Relaxed structures from a DFT study of interstitial H at the Si core of the 30° Shockley partial in SiC (F-43m)

They can include metastable forms and reference structures, such as a clean host or a free molecule. Learned potentials proposed many of the starting structures, and made any amorphous part.

The defect in the dipole's cell (C288HSi288, net moment 1 μB), relaxed in r2SCAN:
577
Lattice="16.4965 -15.1155 0.7512 15.6266 15.1155 -0.6638 0 0 12.3218" pbc="T T T"
C 9.608 7.229 -0.273
Si 20.343 5.344 -0.167
C 20.323 7.223 -0.172
Si 11.405 7.852 -0.189
Si 22.092 7.859 -0.227
C 11.425 9.746 -0.167
C 16.855 2.196 -0.055
Si 13.272 2.824 -0.092
Si 18.62 2.829 -0.08
C 13.223 4.71 -0.142
C 18.574 4.712 -0.124
Si 15.004 5.336 -0.122
C 14.987 7.223 -0.132
Si 16.767 7.849 -0.128
C 16.772 9.736 -0.103
Si 13.22 10.369 -0.106
Si 18.549 10.361 -0.123
C 18.569 12.246 -0.071
Si 11.667 0.3 0.041
Si 16.937 0.31 0.032
C 13.269 12.261 -0.035
Si 15.069 12.897 -0.017
C 9.974 -0.363 0.115
Si 9.988 -2.253 0.229
Si 20.633 -2.193 0.179
C 22.522 -5.331 0.317
C 24.329 -2.747 0.329
Si 8.253 -4.816 0.367
Si 24.318 -4.676 0.385
C 8.273 -2.995 0.361
C 6.463 -5.392 0.454
Si 4.706 -2.235 0.548
Si 26.173 -2.181 0.656
C 4.736 -0.338 0.659
Si 3.049 0.318 0.745
C 31.687 -0.322 0.846
Si 29.933 0.316 0.901
C 3.237 2.21 0.914
C 26.408 -0.312 0.993
Si 5.059 2.82 0.975
Si 26.542 2.906 1.146
C 5.099 4.713 1.058
Si 24.757 0.534 1.178
C 26.554 4.774 1.171
Si 6.904 5.319 1.19
Si 8.708 7.872 1.24
C 7.368 -0.502 1.26
C 8.785 2.145 1.317
C 24.779 2.377 1.292
C 10.525 4.701 1.328
Si 22.997 5.387 1.29
C 22.984 7.255 1.297
Si 10.565 2.809 1.384
Si 21.278 2.841 1.4
C 15.904 4.71 1.426
C 21.239 4.725 1.364
Si 12.314 5.333 1.381
Si 17.678 5.338 1.415
C 12.305 7.224 1.365
C 17.658 7.222 1.407
Si 19.433 7.849 1.379
Si 14.093 7.85 1.405
C 14.106 9.74 1.433
C 19.431 9.73 1.399
Si 15.893 10.368 1.448
C 23.132 -0.303 1.524
C 14.181 2.194 1.472
C 19.52 2.203 1.464
Si 15.952 2.825 1.473
C 15.935 12.258 1.51
Si 17.721 12.894 1.497
C 12.524 -0.325 1.619
C 17.848 -0.318 1.584
Si 9 0.269 1.571
Si 14.279 0.309 1.582
Si 19.605 0.319 1.552
C 14.404 -12.903 1.693
Si 16.187 -12.272 1.672
C 16.233 -10.382 1.732
Si 18.019 -9.755 1.743
Si 16.221 -4.719 1.738
C 16.174 -2.833 1.688
Si 12.609 -2.21 1.706
Si 17.943 -2.203 1.684
Si 12.696 -9.732 1.78
C 12.694 -7.853 1.798
C 18.033 -7.864 1.765
Si 14.467 -7.229 1.766
Si 19.821 -7.238 1.8
C 14.447 -5.346 1.753
C 19.813 -5.345 1.781
Si 10.888 -4.734 1.816
Si 21.601 -4.71 1.828
C 10.855 -2.853 1.781
C 21.565 -2.819 1.763
Si 7.359 -2.304 1.841
Si 23.348 -2.157 1.79
C 23.416 -7.886 1.919
Si 9.136 -7.247 1.897
C 9.124 -5.379 1.909
C 25.22 -5.33 1.964
Si 5.576 -4.764 2.009
C 5.589 -2.893 2.037
Si 27.028 -4.733 2.115
Si 5.798 0.273 2.115
C 27.07 -2.843 2.195
Si 28.887 -2.216 2.268
C 2.191 -0.327 2.278
Si 0.445 0.314 2.329
C 29.042 -0.322 2.43
Si 27.31 0.328 2.51
C 5.989 2.153 2.505
C 27.392 2.227 2.652
Si 25.663 5.387 2.732
Si 7.816 2.744 2.78
Si 23.896 2.94 2.831
C 7.813 4.663 2.767
C 23.88 4.795 2.819
Si 9.607 5.319 2.841
C 9.608 7.227 2.808
C 22.168 2.228 2.944
C 13.22 4.706 2.939
Si 20.343 5.348 2.911
C 14.988 7.223 2.948
C 20.324 7.229 2.907
Si 11.404 7.852 2.893
Si 22.094 7.868 2.852
C 11.422 9.747 2.915
Si 22.245 0.343 3.043
C 11.482 2.183 2.967
C 16.857 2.197 3.023
Si 13.266 2.818 2.991
Si 18.62 2.831 2.998
C 18.575 4.714 2.954
Si 15.003 5.335 2.959
Si 16.769 7.85 2.952
C 16.778 9.739 2.977
Si 13.218 10.369 2.976
Si 18.559 10.366 2.957
C 13.262 12.261 3.049
C 18.601 12.258 3.008
C 15.191 -0.321 3.127
C 20.502 -0.307 3.117
Si 11.584 0.301 3.133
Si 16.945 0.311 3.108
Si 15.06 12.896 3.066
C 17.061 -12.905 3.202
Si 18.857 -12.275 3.213
C 13.511 -2.84 3.245
C 18.858 -2.831 3.248
Si 15.272 -2.206 3.216
C 9.79 -0.343 3.216
Si 13.538 -12.263 3.256
C 13.571 -10.374 3.305
C 18.906 -10.384 3.284
Si 20.702 -9.763 3.339
Si 15.35 -9.748 3.282
C 15.356 -7.86 3.302
Si 11.803 -7.234 3.35
Si 17.137 -7.234 3.302
C 11.786 -5.357 3.341
C 17.122 -5.346 3.288
Si 13.553 -4.723 3.294
Si 18.904 -4.718 3.304
Si 9.943 -2.22 3.314
Si 20.634 -2.193 3.263
C 10.033 -7.865 3.411
C 20.722 -7.866 3.355
Si 22.516 -7.24 3.431
C 22.521 -5.331 3.398
C 24.328 -2.757 3.414
C 6.455 -5.374 3.534
Si 8.217 -4.736 3.453
Si 24.317 -4.682 3.468
C 8.179 -2.818 3.452
Si 4.768 -2.243 3.624
Si 26.168 -2.191 3.724
C 4.948 -0.35 3.715
Si 3.148 0.302 3.808
C 31.66 -0.324 3.934
C 26.373 -0.308 4.018
Si 29.914 0.318 3.991
C 3.261 2.197 3.988
Si 5.074 2.809 4.048
Si 24.742 0.533 4.056
C 5.104 4.708 4.131
Si 26.544 2.903 4.222
C 26.55 4.77 4.251
Si 6.906 5.317 4.266
Si 8.709 7.871 4.321
C 8.751 2.126 4.417
C 24.782 2.34 4.352
C 10.518 4.692 4.411
C 21.233 4.73 4.445
Si 22.992 5.392 4.372
C 12.303 7.22 4.445
C 22.982 7.258 4.375
C 14.182 2.194 4.549
C 19.511 2.205 4.544
Si 10.552 2.795 4.471
Si 21.265 2.849 4.483
C 15.904 4.709 4.506
Si 12.311 5.328 4.462
Si 17.678 5.338 4.495
C 17.657 7.221 4.487
Si 14.093 7.848 4.486
Si 19.432 7.848 4.459
C 14.107 9.739 4.512
C 19.428 9.727 4.483
Si 15.894 10.367 4.527
C 23.184 -0.282 4.615
Si 14.282 0.308 4.643
Si 19.591 0.32 4.636
Si 15.952 2.824 4.551
C 15.937 12.257 4.585
Si 17.724 12.894 4.569
C 12.531 -0.328 4.666
C 17.838 -0.318 4.665
C 14.4 -12.902 4.778
Si 16.184 -12.27 4.755
C 16.231 -10.38 4.813
Si 18.017 -9.751 4.824
C 18.032 -7.861 4.846
Si 14.466 -7.231 4.848
C 14.446 -5.347 4.836
Si 16.22 -4.719 4.82
C 10.855 -2.858 4.836
C 16.172 -2.834 4.77
C 21.572 -2.812 4.845
Si 12.609 -2.213 4.773
Si 17.94 -2.203 4.765
Si 8.928 0.261 4.823
Si 12.695 -9.734 4.862
C 12.692 -7.854 4.88
Si 19.821 -7.236 4.882
C 19.814 -5.342 4.862
Si 10.888 -4.738 4.883
Si 21.603 -4.707 4.91
Si 23.36 -2.152 4.88
C 23.416 -7.887 4.998
Si 9.135 -7.249 4.958
C 9.125 -5.383 4.955
C 25.219 -5.332 5.045
Si 5.573 -4.769 5.101
Si 7.336 -2.297 5.103
Si 27.023 -4.726 5.196
C 5.577 -2.902 5.15
C 27.057 -2.828 5.277
Si 28.874 -2.211 5.35
C 2.203 -0.325 5.323
Si 0.452 0.314 5.385
Si 5.721 0.29 5.368
C 28.991 -0.315 5.511
Si 27.235 0.343 5.603
C 5.957 2.177 5.604
C 7.34 -0.49 5.682
C 27.376 2.231 5.733
C 7.808 4.672 5.848
Si 25.655 5.388 5.813
Si 7.798 2.759 5.872
Si 23.887 2.912 5.902
C 23.877 4.781 5.89
Si 9.605 5.321 5.922
C 9.609 7.228 5.888
Si 22.091 7.86 5.932
C 11.5 2.185 6.045
C 22.155 2.226 6.015
C 13.224 4.709 6.019
C 18.571 4.713 6.036
Si 15.004 5.336 6.039
Si 20.339 5.347 5.993
C 14.988 7.222 6.029
C 20.321 7.225 5.988
Si 16.768 7.849 6.033
Si 11.405 7.853 5.972
C 11.423 9.75 5.992
Si 18.549 10.36 6.038
Si 22.243 0.343 6.112
C 16.851 2.196 6.104
Si 13.273 2.824 6.069
Si 18.615 2.83 6.079
C 16.772 9.735 6.058
Si 13.219 10.371 6.053
C 18.57 12.245 6.09
C 13.266 12.263 6.123
Si 15.066 12.897 6.143
C 15.171 -0.321 6.208
C 20.493 -0.305 6.182
Si 11.667 0.299 6.201
Si 16.931 0.31 6.188
C 17.065 -12.905 6.277
Si 13.529 -12.266 6.338
Si 18.861 -12.277 6.289
C 13.499 -2.837 6.326
C 18.855 -2.832 6.327
Si 15.263 -2.206 6.296
Si 20.629 -2.189 6.34
C 9.974 -0.363 6.276
C 13.567 -10.377 6.386
C 18.908 -10.385 6.359
Si 20.704 -9.768 6.416
Si 15.347 -9.75 6.363
C 15.355 -7.862 6.383
C 20.722 -7.87 6.434
Si 11.797 -7.232 6.431
Si 17.136 -7.235 6.383
C 11.776 -5.351 6.423
C 17.121 -5.347 6.368
Si 13.546 -4.721 6.375
Si 18.902 -4.719 6.384
Si 9.988 -2.253 6.39
C 10.023 -7.853 6.491
Si 22.516 -7.243 6.511
C 22.519 -5.335 6.479
Si 8.252 -4.816 6.527
Si 24.315 -4.685 6.549
C 8.273 -2.995 6.521
C 24.32 -2.764 6.495
C 6.463 -5.391 6.614
Si 4.707 -2.235 6.709
Si 26.147 -2.173 6.815
C 4.737 -0.338 6.82
Si 3.05 0.318 6.905
C 31.677 -0.322 7.004
C 26.296 -0.284 7.114
Si 29.919 0.317 7.057
C 3.238 2.209 7.076
Si 5.059 2.82 7.136
C 5.099 4.713 7.219
Si 26.519 2.895 7.299
C 26.544 4.766 7.331
C 7.369 -0.502 7.421
C 24.748 2.35 7.414
Si 6.904 5.318 7.351
Si 22.991 5.391 7.448
Si 8.709 7.871 7.402
C 8.785 2.145 7.478
Si 10.566 2.809 7.545
C 10.525 4.701 7.489
C 21.233 4.729 7.524
Si 12.314 5.333 7.542
C 12.305 7.225 7.525
C 22.982 7.258 7.455
Si 19.433 7.849 7.54
C 23.081 -0.312 7.64
C 14.181 2.194 7.633
C 19.51 2.204 7.623
Si 15.952 2.824 7.634
Si 21.265 2.846 7.561
C 15.904 4.709 7.588
Si 17.678 5.338 7.577
C 17.658 7.222 7.568
Si 14.093 7.85 7.566
C 14.106 9.741 7.592
C 19.431 9.729 7.561
Si 15.893 10.368 7.608
C 17.833 -0.32 7.74
Si 9.001 0.268 7.732
Si 14.279 0.308 7.743
Si 19.583 0.319 7.706
C 15.934 12.259 7.669
Si 17.721 12.893 7.657
Si 16.185 -12.273 7.833
C 16.169 -2.836 7.848
Si 17.938 -2.205 7.843
C 12.524 -0.326 7.78
Si 24.719 0.532 7.773
C 14.4 -12.903 7.855
C 16.231 -10.383 7.893
Si 18.017 -9.756 7.904
Si 12.689 -9.737 7.941
C 18.031 -7.865 7.926
Si 14.464 -7.232 7.927
C 14.445 -5.348 7.914
C 19.81 -5.348 7.942
Si 16.218 -4.721 7.899
C 10.854 -2.853 7.942
C 21.554 -2.824 7.925
Si 12.609 -2.211 7.867
Si 23.331 -2.159 7.944
C 12.69 -7.857 7.958
Si 19.819 -7.24 7.961
Si 10.887 -4.735 7.977
Si 21.597 -4.713 7.99
Si 7.359 -2.304 8.002
C 23.416 -7.887 8.08
Si 9.135 -7.247 8.058
C 9.124 -5.38 8.07
C 25.22 -5.334 8.125
Si 5.576 -4.764 8.17
C 5.59 -2.893 8.198
Si 27.025 -4.726 8.273
C 27.064 -2.832 8.35
Si 5.798 0.273 8.276
Si 28.882 -2.216 8.424
C 2.19 -0.327 8.437
Si 0.442 0.315 8.486
C 29.023 -0.321 8.578
Si 27.284 0.323 8.672
C 5.989 2.153 8.666
C 27.375 2.224 8.807
Si 7.817 2.744 8.942
C 7.814 4.663 8.928
Si 25.659 5.385 8.894
Si 23.884 2.951 8.979
C 23.873 4.804 8.973
Si 9.607 5.319 9.002
C 9.609 7.227 8.969
Si 22.094 7.868 9.013
C 11.483 2.183 9.128
C 22.157 2.22 9.094
C 13.22 4.706 9.099
C 18.575 4.714 9.117
Si 15.003 5.335 9.12
Si 20.344 5.347 9.075
C 14.988 7.223 9.109
C 20.324 7.229 9.069
Si 11.404 7.853 9.052
Si 16.769 7.85 9.113
C 11.422 9.749 9.073
C 16.778 9.739 9.137
Si 13.218 10.37 9.135
Si 18.559 10.366 9.118
Si 22.195 0.322 9.176
C 16.856 2.196 9.186
Si 13.266 2.818 9.152
Si 18.62 2.83 9.161
C 13.262 12.262 9.205
C 18.601 12.258 9.169
Si 15.06 12.897 9.224
C 15.19 -0.322 9.289
C 20.46 -0.313 9.266
Si 11.585 0.301 9.294
Si 16.942 0.31 9.27
C 17.06 -12.905 9.362
Si 13.526 -12.267 9.414
Si 18.856 -12.276 9.374
C 18.905 -10.385 9.445
Si 15.346 -9.75 9.442
C 17.118 -5.349 9.448
C 13.51 -2.841 9.406
C 18.848 -2.836 9.408
Si 15.27 -2.207 9.377
Si 20.621 -2.196 9.423
C 9.79 -0.344 9.377
C 13.566 -10.377 9.465
Si 20.702 -9.764 9.5
C 15.354 -7.862 9.463
C 20.721 -7.867 9.516
Si 11.802 -7.236 9.511
Si 17.135 -7.236 9.463
C 11.785 -5.358 9.502
Si 13.552 -4.724 9.455
Si 18.899 -4.722 9.465
Si 9.944 -2.22 9.475
C 10.031 -7.866 9.571
Si 22.516 -7.24 9.592
C 22.521 -5.332 9.559
Si 8.218 -4.736 9.614
Si 24.318 -4.68 9.626
C 8.179 -2.818 9.614
C 24.33 -2.757 9.566
C 6.455 -5.374 9.695
Si 4.768 -2.244 9.785
Si 26.176 -2.185 9.895
C 4.947 -0.35 9.876
Si 3.146 0.302 9.967
C 31.659 -0.323 10.088
Si 29.913 0.318 10.144
C 3.261 2.197 10.149
C 26.406 -0.317 10.22
Si 24.745 0.527 10.158
Si 5.073 2.809 10.209
C 5.105 4.708 10.292
Si 26.531 2.899 10.382
C 26.551 4.77 10.413
Si 6.907 5.318 10.427
C 24.771 2.359 10.488
Si 22.994 5.392 10.535
C 22.982 7.258 10.537
Si 8.709 7.873 10.482
C 8.751 2.126 10.578
Si 10.552 2.795 10.633
Si 21.275 2.841 10.644
C 10.518 4.692 10.572
C 21.237 4.726 10.607
Si 12.311 5.328 10.623
C 12.303 7.221 10.605
C 17.658 7.221 10.649
Si 14.092 7.849 10.646
Si 19.432 7.847 10.621
C 19.428 9.727 10.644
C 23.124 -0.303 10.689
C 14.183 2.194 10.711
C 19.516 2.203 10.708
Si 15.953 2.824 10.713
C 15.904 4.709 10.668
Si 17.679 5.338 10.657
C 14.106 9.74 10.672
Si 15.893 10.368 10.687
C 15.936 12.259 10.745
Si 17.723 12.895 10.729
C 12.532 -0.328 10.828
C 17.836 -0.32 10.83
Si 14.283 0.308 10.806
Si 19.588 0.318 10.799
C 14.395 -12.902 10.934
Si 16.18 -12.271 10.914
C 16.17 -2.835 10.932
Si 12.609 -2.213 10.934
Si 17.938 -2.205 10.927
C 16.229 -10.381 10.973
Si 18.016 -9.752 10.984
Si 12.693 -9.735 11.023
C 12.692 -7.854 11.041
C 18.031 -7.863 11.007
Si 14.465 -7.231 11.009
Si 19.82 -7.237 11.042
C 14.446 -5.347 10.997
C 19.812 -5.346 11.022
Si 10.888 -4.738 11.044
Si 16.219 -4.72 10.982
C 10.855 -2.858 10.997
C 21.563 -2.819 11.003
Si 23.346 -2.144 11.014
Si 8.928 0.261 10.984
Si 9.136 -7.249 11.119
C 9.125 -5.383 11.116
Si 21.601 -4.71 11.07
C 23.417 -7.887 11.158
C 25.22 -5.33 11.205
Si 5.573 -4.769 11.262
C 5.577 -2.902 11.311
Si 7.336 -2.297 11.264
Si 27.027 -4.73 11.357
C 27.069 -2.839 11.44
Si 28.884 -2.212 11.51
C 2.203 -0.324 11.483
Si 0.451 0.315 11.544
Si 5.72 0.29 11.529
C 29.025 -0.318 11.674
C 7.34 -0.49 11.843
Si 27.277 0.327 11.766
C 5.956 2.177 11.765
C 27.376 2.227 11.894
H 24.621 0.542 12.014
Si 7.797 2.759 12.032
C 7.808 4.672 12.009
Si 25.66 5.391 11.974
Si 23.91 2.917 12.062
C 23.883 4.785 12.054
Si 9.605 5.322 12.083
C 11.499 2.185 12.206
C 22.178 2.217 12.179
C 20.505 -0.309 12.347
Si 22.259 0.33 12.252
C 17.064 -12.905 12.436
Si 18.861 -12.276 12.448
C 15.175 -0.32 12.372
Si 13.528 -12.267 12.497
C 13.569 -10.376 12.547
C 18.908 -10.385 12.519
Si 15.348 -9.75 12.523
C 15.356 -7.861 12.544
Si 17.137 -7.235 12.544
C 17.122 -5.347 12.529
Si 13.547 -4.72 12.536
Si 18.903 -4.719 12.545
C 13.501 -2.836 12.488
C 18.857 -2.832 12.489
Si 15.265 -2.205 12.458
Si 20.704 -9.767 12.576
C 20.723 -7.869 12.595
Si 11.799 -7.23 12.592
C 11.777 -5.35 12.584
C 10.025 -7.851 12.652
Si 22.517 -7.241 12.671
